Calculated properties

Ti$_{2}$CN (#141), interstitial vanadium diffusion, ordered phase of the alloy
functional: r2SCAN
Bader charge of V in the lowest-energy configuration: 1.12 e
magnetic moment of V in the lowest-energy state: 0 Bohr magnetons
defect relaxation volume in the ground state: 19.6 Å^3
minimum V-N distance in the ground state: 1.82 Å
minimum V-C distance in the ground state: 1.86 Å
minimum V-Ti distance in the ground state: 1.96 Å

bare Cu(111), C atom (bonded to 3 H and O; one of 4 alike) of intact adsorbed Si(OMe)4, coverage 1.14 per nm²
functional: r²SCAN ΔSCF on r²SCAN+rVV10 geometries
remark: its lab check passed, but had no case like this; the hole is probably overscreened in this small cell
C 1s core-level binding energy relative to E$_{F}$ (calibrated against one experimental peak): 286.99 eV

α-cristobalite SiO$_{2}$(101) surface with a single-silanol density of 4.9 nm⁻², reaction O-Mn(EtCp)* + HCOOH → O-Mn(O2CH)* + EtCpH (co-reactant's ligand exchange; following O-H* + Mn(EtCp)2 → O-Mn(EtCp)* + EtCpH; the grafted Mn is bonded to one O and one OH of the surface), 1.63 nm² supercell
functional: transition-state theory on RPBE//r²SCAN+rVV10
remark: r2SCAN+rVV10 missed its lab check on barriers; this method's largest rise lies between other states
log₁₀ of the rate of crossing the barrier from the gas, per free site, in s⁻¹, at p = 1 Torr and T = 300 °C: 2.5
log₁₀ of the rate of crossing the barrier from the gas, per free site, in s⁻¹, at p = 1 Torr and T = 400 °C: 2.3

amorphous multicomponent oxide with In, Ga and Zn cations in a mole ratio of 3:1:1, In atom (bonded to 6 O; 3.77 Å from the defect) at interstitial H (charge -1; as H on metal; nearest metals Zn at 1.7 Å, In at 1.8 Å, Zn at 2.8 Å, Ga at 3.1 Å and In at 3.2 Å)
functional: r2SCAN
remark: not checked against measurements; a learned potential made the glass; usually not the lowest form at this charge; without the cell's charged background, about 0.2 eV higher per unit of positive charge; with the core hole its sign may differ
initial-state ΔBE(In 1s) vs. the In mean in the defect-free film: -0.15 eV
initial-state contribution to the In 1s binding energy shift, referenced to the same atom with no defect present: -0.12 eV

Si(100)-(2×1), with one H on each dimer atom, band of the C-H stretch of CH2 bonded to C and N (the 3rd highest in wavenumber of 4 such; one mode per cell) at the reacting site after the step Si-H* + Hf(NEt2)4 → Si-Hf(NEt2)3* + HNEt2, 1.2 nm² cell
functional: r²SCAN+rVV10
remark: the product may have lower forms
harmonic frequency: 2864 cm-1
ν$_{anh}$ (Morse estimate): 2725 cm-1
harmonic frequency ω of the deuterated analog (D for H): 2089 cm-1

amorphous multicomponent oxide with In, Ga and Zn cations in a mole ratio of 2:1:3, Zn atom (bonded to 4 O at 1.90 to 1.98 Å), quenched, defect-free, sample ID 7
functional: r²SCAN with semicore states
remark: such values missed their lab check; a learned potential made the glass
⁶⁷Zn C_Q: 10.8 MHz

sapphire (aluminum(III) oxide), Zr$_{Al}$–N$_{O}$, charge -1, C1 symmetry, atom: the defect's N, with 3 Al and 1 Zr as neighbours
functional: r2SCAN
on-site IFC along the stiffest principal axis (rest of the lattice fixed): 35.5 eV/Å²
on-site force constant along the intermediate principal axis (all other atoms fixed): 27.1 eV/Å²
minimum principal value of the onsite force-constant tensor Φ$_{ii}$ (all other atoms clamped): 15.3 eV/Å²

one S atom on free-standing graphene with a trivacancy
functional: r²SCAN+rVV10
remark: r2SCAN+rVV10 missed the one such barrier measured; bonds of the sheet break open; the top is a crossing of two spin states, not a saddle
TS energy for crossing the sheet (free-atom reference): -5.61 eV
transition-state energy for passing through, relative to an adatom on the pristine sheet: -5.04 eV

splitting of surface-bound AlCl₃ into surface-bound AlCl₂ and Cl on the Al/Sc-terminated (111) face of Al₃Sc already carrying 16.4 adsorbed aluminum atoms per square nanometer, surface cell area 1.16 nm²
functional: harmonic transition-state theory on rev-vdW-DF2
remark: this method missed its lab check on clean surfaces' barriers; the surface itself rearranges; may be too fast, as any rise to the separated fragments isn't counted; further bonds break past the saddle
log10 of the fraction of gas-phase collisions with the surface that lead to reaction at 300 °C: 0.0

platinum dialuminide (#225), CaF2-type, under uniaxial tensile stress along [221]
functional: r2SCAN
remark: this method missed its lab check; in r2SCAN an instability sets in before the peak
ideal tensile strength (first maximum of the true stress): 20.0 GPa
ideal strength to Young's modulus ratio: 0.154

V_O in a-In-Si-O (In:Si = 14:1), 19 sampled electron trap sites, E$_{F}$ at the CBM
functional: r2SCAN
remark: a learned potential made the glass; not checked against measurements
percentage of sites whose stable charge state is +2: 95 %
percentage of sites whose stable charge state is 0: 5 %

amorphous In-Zn mixed oxide with a molar In-to-Zn ratio of 1:3, Zn atom (bonded to 4 O; 3.59 Å from the defect) at interstitial H (charge +1; as a hydroxyl; nearest metals Zn at 2.3 Å, Zn at 2.4 Å, In at 2.6 Å, In at 2.8 Å and In at 2.9 Å)
functional: HSE06 on r²SCAN geometries
remark: such values missed their lab check; a learned potential made the glass
⁶⁷Zn C_Q: 22.2 MHz

the reaction Ti(C6H6)2(g) + 2 SiH3Cl(g) → TiSi2(s) + 2 C6H6(g) + 2 H2(g) + 2 HCl(g)
functional: rev-vdW-DF2
remark: this method missed its lab check, putting depositions too far uphill
ZPE-uncorrected reaction energy (electronic energies only): -0.45 eV
ΔG at 200 °C with each gas at 1 bar: -2.15 eV
ΔG at 300 °C with each gas at 1 bar: -2.49 eV
ΔG at 400 °C with each gas at 1 bar: -2.82 eV

Ru$_{2}$Al$_{3}$ (#139), Pd$_{Al}$ center, lowest of the nonequivalent sites, elemental-reference or zero-vacancy-energy bounds for the rich limits, equilibrium with other compounds disregarded
functional: PBEsol on r²SCAN geometries
remark: not checked against measurements
defect formation energy of dissolved Pd, Ru-rich chemical potentials, bulk Pd reference: 0.41 eV
defect formation energy of dissolved Pd, Al-rich chemical potentials, bulk Pd reference: 1.53 eV

reactant complex of the gas-phase protolysis Rh(hfac)(CO)2 + HN(CH3)2 → Rh(N(CH3)2)(CO)2 + Hhfac, singlet; Hhfac: hexafluoroacetylacetone (enol), hfac: hexafluoroacetylacetonate
functional: ωB97X-D3(BJ)
entropy change from the isolated reactants at 298 K and 1 bar: -161.7 J/(mol K)
net Hirshfeld charge on the first reactant moiety: -0.25 e

reaction Si2H6* + F* → SiH3SiH2* + HF* on Ru/Si-terminated CsCl-type RuSi(110) precovered with 12.3 F per nm², supercell area of 0.97 nm²
functional: harmonic transition-state theory on RPBE//rev-vdW-DF2
remark: the surface itself rearranges; the layer rearranges into a lower form than its reference; a pose with a barely broken bond is lower; an adsorbate has partly split; an adsorbed state may be short-lived; the layer has a lower arrangement that the search missed; may include a further rebuilding of the surface; only an estimate, as no saddle converged
log10 of the site-normalized backward rate constant in s⁻¹ at unit coverages, 300 °C: 5.7

hexagonal lanthanum sesquioxide (#164), Si$_{La}$ center, net spin moment: 0 μB for charge +1, 1 μB for charge 0
functional: HSE06 + one-dimensional multiphonon theory
remark: one charge is never the lowest (negative U); depends on the cell's size; from an extrapolated curve; near or past the s-wave limit, so it only shows fast capture; such values missed their lab check badly, and real capture can be far faster
electron trapping cross-section at 300 K, direct multiphonon mechanism, trap charge +1 before capture: 2.1e-14 cm²
electron trapping cross-section at 150 K, direct multiphonon mechanism, trap charge +1 before capture: 2.3e-14 cm²
electron trapping cross-section at 450 K, direct multiphonon mechanism, trap charge +1 before capture: 1.9e-14 cm²
electron capture coefficient C$_{n}$ at 300 K by direct multiphonon capture, initial charge state +1: 2.4e-07 cm³/s
thermal activation energy of σ$_{n}$ near 300 K, electron capture at q = +1: 0.00 eV

clean, 2×1-reconstructed three-layer Ge film on Si(001), reaction SiH4(g) → SiH3* + H* (dissociative adsorption) at the two atoms of one dimer (bare Ge and bare Ge), 2.36 nm² supercell
functional: r²SCAN+rVV10
Si-Ge bond length of the newly formed bond in the product: 2.37 Å
H-Ge bond length of the newly formed bond in the product: 1.54 Å

a shorted capacitor of wurtzite ZnO (0001) between C-ended TaC(111) electrodes, 8 cation planes thick, rock-salt TaC strained to fit the film, abrupt single-domain model
functional: r²SCAN+rVV10
remark: this method missed its lab check; carriers spilled into the film in r2SCAN+rVV10, so barriers and fields reflect a pinned band edge, not the interface; includes any change in the interface's bonding
Φ$_{n}$(P away from electrode) − Φ$_{n}$(P toward electrode): -1.88 eV
effective screening length: -0.088 Å

near-interface O vacancy in HfSiO$_{4}$/Si(001), 4.0 Å into the amorphous HfSiO4 from interface 1, the upper (001) face of Si against HfSiO4, at a site bonded to 2 Hf + 1 Si, Fermi level at the VBM of Si, against O2 molecules
functional: r2SCAN
remark: one site in one model; not checked against measurements
formation energy of the +1 charge state: 5.39 eV
formation energy of the 0 charge state: 6.03 eV

reaction Mo((CH3)3CN)Cl2* → Mo((CH3)3CN)Cl* + Cl* on Mo(110)
functional: harmonic transition-state theory on optB88-vdW//rev-vdW-DF2
remark: the same calculation in rev-vdW-DF2 missed its lab check on barriers; a bond is so stretched that an adsorbate may be little more than its pieces; no saddle, as the path falls straight to the products
decadic logarithm of the forward rate coefficient in s⁻¹ at 200 °C: 13.0
decadic logarithm of the forward rate coefficient in s⁻¹ at 300 °C: 13.1
decadic logarithm of the forward rate coefficient in s⁻¹ at 400 °C: 13.1

polar Pca2_1 Hf$_{0.5}$Zr$_{0.5}$O$_{2}$(001) slab between the O faces of two RuO$_{2}$(100) electrodes shorted together, 8 cation planes thick, ordered alloy, rutile RuO2 strained to fit the film, abrupt single-domain model, polarization counted from cubic fluorite, with 1/2 N added for each outermost cation at its top interface, polarized toward the top interface
functional: PBEsol with a finer k-mesh on r²SCAN+rVV10 geometries
remark: the same calculation in HSE06 missed its lab check; sensitive to spin
electron SBH at the interface on the tail side of the polarization vector: 3.20 eV
electron Schottky barrier height with polarization pointing toward the interface: 2.91 eV
φ$_{Bp}$ at the interface where P points from the electrode into the film: 0.90 eV
hole barrier height for polarization directed toward the interface: 1.19 eV

loss of one O atom from adsorbed CCCHCHCO to the Ir(100) surface, leaving CCHCHCC* and O*
functional: RPBE//rev-vdW-DF2
remark: not checked against measurements
ΔE$_{r}$ (each adsorbed species calculated separately): 0.46 eV

PtSi (Pnma), MnP-type structure, axes b < a < c, in shear on (101) along [010], other stresses relaxed
functional: r2SCAN
remark: in r2SCAN the structure is unstable, or nearly so, even before it's strained
τ$_{true}$ at shear strain γ = 15.4%: 6.51 GPa
τ$_{true}$ at shear strain γ = 17.5%: 6.33 GPa
τ$_{true}$ at shear strain γ = 21%: 3.40 GPa

bare Ta(110), ordered monolayer of the alkyne C8H6 (R-C≡CH → RCC* + ½ H2, R = phenyl)
functional: r²SCAN+rVV10 on rev-vdW-DF2 geometries
remark: this kind of calculation missed its lab check
coverage Γ of lowest E per molecule (tested at 3.72, 4.35 and 5.21): 3.72 molecules/nm²

amorphous InGaZnO4 of low density (5.53 g/cm³), O atom (of a hydroxyl; neighbours Ga at 2.03 Å (which has 5 O), In at 2.08 Å (4 O); H at 0.981 Å; 0.98 Å from the defect) at interstitial H (charge +1; as a hydroxyl; nearest metals Ga at 2.4 Å, In at 2.7 Å, Ga at 2.8 Å, Zn at 2.9 Å and In at 3.5 Å), 1 eV broadening, energy scale calibrated to ZnO's measured peak
functional: r²SCAN with a full core hole
remark: such values missed their lab check; a learned potential made the glass
onset energy of the oxygen K-edge NEXAFS spectrum at the 0.25 Mb level: 532.38 eV
center of mass of the O K-edge XAS spectrum between 528 and 548 eV: 539.24 eV
energy position of peak 1 of 3 in the O K-edge X-ray absorption near-edge structure: 532.7 eV
O K-edge photoabsorption peak location (no. 2 of 3): 536.6 eV
oxygen K-edge NEXAFS peak position (3rd peak out of 3): 546.1 eV

free-standing ZrO$_{2}$ slab (parent phase: monoclinic P21/c, orientation: (001), cation layers: 6), unpassivated slab, 2×1 in-plane supercell, 2 Dy in place of Zr and 1 missing O per 54 Å², dopants in the second cation plane
functional: r²SCAN+rVV10
remark: not checked against measurements; includes a lasting rearrangement of the host
mean change on doping in the bond vectors of cation layer 1, counted from the face near the dopants: 0.74 Å
mean change on doping in the bond vectors of cation layer 2, counted from the face near the dopants: 0.43 Å
mean change on doping in the bond vectors of cation layer 3, counted from the face near the dopants: 0.06 Å
mean change on doping in the bond vectors of cation layer 4, counted from the face near the dopants: 0.03 Å
mean change on doping in the bond vectors of cation layer 5, counted from the face near the dopants: 0.01 Å
mean change on doping in the bond vectors of cation layer 6, counted from the face near the dopants: 0.01 Å

amorphous In-Zn mixed oxide with a molar In-to-Zn ratio of 5:1, O atom (bonded to 4 In; 3.44 Å from the defect) at interstitial H (charge +1; as a hydroxyl; nearest metals Zn at 2.5 Å, In at 2.6 Å, In at 2.7 Å, In at 2.9 Å and In at 3.1 Å)
functional: r2SCAN
remark: not checked against measurements; a learned potential made the glass; without the cell's charged background, about 0.2 eV higher per unit of positive charge; with the core hole its sign may differ
initial-state ΔBE(O 1s) vs. the O mean in the defect-free film: 0.08 eV
initial-state contribution to the O 1s binding energy shift, referenced to the same atom with no defect present: -0.15 eV

the reaction H2* + O* → OH* + H* on Si-terminated Mo5Si3(110)
functional: optB88-vdW//rev-vdW-DF2
remark: the same calculation in rev-vdW-DF2 missed its lab check; DFT didn't follow the whole path
activation barrier with respect to the separately adsorbed reactants: 0.99 eV

the reaction CH2CC* → CHCC* + H* on Al-terminated D023-ZrAl3(110)
functional: optB88-vdW//rev-vdW-DF2
remark: not checked against measurements
ΔE$_{r}$ (each adsorbed species calculated separately): 0.01 eV

ZB gallium monoarsenide, N$_{As}$–Ga$_{As}$, charge -2, atom: Ga with 4 Ga at 2.36 to 2.40 Å, part of the defect
functional: r2SCAN
Ga Bader charge q (ground state): -0.04 e
Ga Bader charge variation ΔQ with respect to the perfect lattice: -0.71 e

RuH$_{2}$(PF$_{3}$)$_{4}$ adsorbed on Ru(0001) with an O precoverage of 7.5 nm⁻², supercell area of 1.59 nm²
functional: rev-vdW-DF2
remark: an adsorbed state may be short-lived; it may split as it lands
largest Ru-H bond length inside the adsorbate: 1.87 Å